Co2NiGe6 [P-3m1, no. 164] (spin-orbit: if heavy) was studied in anisotropic Eliashberg theory in r²SCAN, where its T_c (anisotropic Eliashberg, r2SCAN, any SOC correction included) equals 0.2 K.

Ga2GeO5 [Pnma] was studied in r2SCAN, where its net spin moment equals 0.0 μ_B/atom.

Ta2Fe3AlSb [R3m, no. 160] was studied in HSE06, where its calculated smallest direct gap equals 1.39 eV.

ScTc2 [Fd-3m, no. 227] was studied in r2SCAN, where its r2SCAN logarithmically averaged phonon energy ħω_log equals 13.9 meV, its defect-free London length λ_L with the r2SCAN functional equals 52 nm, its intrinsic coherence length ξ_0 from r²SCAN equals 19 nm, its relative width of the superconducting gap distribution on the Fermi surface (r2SCAN functional) equals 49 %, its electron–phonon coupling constant times mean square phonon energy in r2SCAN equals 345 meV² and its thermodynamic critical field H_c at 0 K equals 237 mT.

Within r²SCAN's bands fitted to HSE06's (with spin-orbit coupling), LiMoO2 [P-1, no. 2] is found to have an input bandgap (HSE06+SOC) of 1.66 eV.

Within r²SCAN+D4, LiCuS [R-3m, no. 166] is found to have a K_0 of 68 GPa.

Within r²SCAN+rVV10, averaged at 300 K, Ba3Sn2O5S2 [I4/mmm, no. 139] is found to have a ⟨m_h*⟩ of 0.97 mₑ.

Within r²SCAN+rVV10, Ti3Ge [Pm-3m, no. 221] is found to have a net spin moment of 0.0 μ_B/atom.

ThRuAsO [P4/nmm, no. 129] was studied in r2SCAN, where its formation energy from the elements equals -2.1 eV per atom.

Within r²SCAN's bands fitted to HSE06's (with spin-orbit coupling), CsKIn2Sb8 [C2, no. 5] is found to have an input bandgap (HSE06+SOC) of 1.46 eV.

Ag2In2Mo9S11 [C2/c, no. 15] was studied in HSE06, where its calculated band gap equals 1.3 eV.

HfTi2N2 [Immm, no. 71] was studied in r2SCAN, where its K_0 equals 213 GPa.

chalcopyrite InGaP2 [I-42d, no. 122] was studied in HSE06, where its formation energy from the elements equals -0.4 eV per atom.

La3Pt4 [R-3, no. 148] was studied in r2SCAN, where its net spin moment equals 0.0 μ_B/atom.

Within PBEsol, Mg5Sn3(CN2)2N6 [R-3m] is found to have a K_0 of 147 GPa.

Within DD-r²SCANH, CaMg3O4 [Pm-3m, no. 221] is found to have a calculated band gap of 7.1 eV.

Within r²SCAN0, Rb3Ba2ReO4(AsO4)2 [I4_1/acd, no. 142] is found to have a cell volume per atom of 18 Å³/atom.

BaTeF6 [P2_1/m, no. 11] was studied in r2SCAN, where its net spin moment equals 0.0 μ_B/atom.

Within r2SCAN, HgCd2ZnSb4 [P21] (temperature: 300) is found to have a κ_L along the highest-κ direction at 300 K (r2SCAN, BTE) of 0.54 W m⁻¹ K⁻¹, an isotropic average of the lattice thermal conductivity tensor at 300 K without isotopic disorder (phonon Boltzmann equation, r2SCAN meta-GGA) of 0.48 W m⁻¹ K⁻¹, a four-phonon contribution to the total scattering rate of heat-carrying phonons at 300 K (BTE, r2SCAN) of 23.2 %, a mean free path above which phonons carry half of the heat at 300 K (Boltzmann transport, r²SCAN) of 43.8 nm, a lattice contribution to the thermal conductivity along a at 300 K (Boltzmann transport, r2SCAN functional) of 0.54 W m⁻¹ K⁻¹ and a phonon thermal conductivity along b at 300 K from r²SCAN Boltzmann transport calculations of 0.43 W m⁻¹ K⁻¹.

Tl2In2Ga2Te9 [P-4, no. 81] (temperature: 600, bands: hse06, carriers: electrons, doping: 19) was studied in perturbation theory (r²SCAN), where its high-frequency dielectric constant ε_∞ used in the AMSET calculation equals 11.8.

Within the Bethe-Salpeter equation (on r²SCAN's bands, from G0W0's gap), Sn(TeO3)2 [P2_1/c, no. 14] (gap: G0W0) is found to have a calculated optical gap (first bright exciton, based on the G₀W₀ band gap) of 4.96 eV.

Within r²SCAN+rVV10, the (010) surface of Na2PdP2 [Cmcm] is found to have a surface energy σ of 0.5 J m-2.

Within r²SCANh, of the electrons alone, at long wavelengths, PbTiO3 [R3m, no. 160] is found to have an optical anisotropy Δn of 0.158 and a refractive index n of 2.494. In experiments on PbTiO3 (tetragonal, P4mm), the refractive index is 2.75 (at 589 nm).

Within r²SCAN+rVV10, the (10-13) surface of Cu3Sn2Sb [P63/mmc] is found to have an E_vac − E_F of 4.5 eV.